Simulation summary

At the LDA + Landauer transport level, manganese on the Ru sublattice at the Σ3 (112)[1-10] symmetric tilt grain boundary in RuAl with the CsCl structure (1.15 solute atoms per nm²) (remark: the same calculation in r2SCAN missed its lab check on pure metals' clean boundaries; what a magnetic solute adds depends strongly on the functional; may not be converged) shows a RA_↑ of 1.42 fΩ m² and a spin-resolved specific resistance (spin down) of 1.57 fΩ m².
According to LDA + Landauer transport, Co at the Σ7 (21-30)[0001] symmetric tilt grain boundary in hcp Ru (substituting for Ru, 3.28 solute atoms per nm²) (remark: the same calculation in r2SCAN missed its lab check on pure metals' clean boundaries; what a magnetic solute adds depends strongly on the functional; the functionals differ on the solute's moment; may not be converged) has a RA_↑ of 1.11 fΩ m² and a spin-resolved specific resistance (spin down) of 1.25 fΩ m².
At the r2SCAN + Landauer transport level, Ru solute at the fcc Cu Σ5 (001) twist boundary (substituting for Cu, 3.13 solute atoms per nm²) (remark: this method missed its lab check on pure metals' clean boundaries; what a magnetic solute adds depends strongly on the functional; the functionals differ on the solute's moment; may not be converged) shows a RA_↑ of 0.680 fΩ m² and a spin-resolved specific resistance (spin down) of 1.51 fΩ m².